| Compound | Space group | Functional | Remark | Formation energy from the elements [eV per atom] |
|---|---|---|---|---|
| Ga1 Ru1 V1 | I4mm, tetragonal | DFT-LDA | doubtful: it includes the strain energy of another functional's geometry | -0.36 |
| Lu5Ir2 | C2/c | PET-MAD-S 1.6 (machine-learned potential) | - | -0.76 |
| Bi2 Ca2 S1 Sr2 | I4/mmm, tetragonal | DFT (PBEsol) | - | -1.31 |
| Zr4Ti2NbN7 | R-3m | r2SCAN-L | - | -1.73 |